Simulation summary

alpha-Al2O3 (R-3c), Si on Al's site next to a vacancy of Al, charge -1, spin 1/2, about C1 symmetry, nucleus: Al with 6 O at 1.84 to 1.99 Å, 1.99 Å from the atom with the most spin by PBEsol on HSE06 geometries (remark: the isotropic part lacks core polarization) → ²⁷Al isotropic hyperfine coupling constant -12.5 MHz, axial hyperfine coupling constant b of ²⁷Al with A∥ = a + 2b 0.47 MHz
w-aluminium nitride, point defect Oᵢ, charge -1, spin 1/2, about Cs symmetry, nucleus: Al with 5 N at 1.92 to 2.05 Å, 2.05 Å from the atom with the most spin by hybrid DFT (HSE06) (remark: this charge is never the stable one; the isotropic part lacks core polarization) → ²⁷Al isotropic hyperfine coupling constant -17.2 MHz, axial hyperfine coupling constant b of ²⁷Al with A∥ = a + 2b 5.10 MHz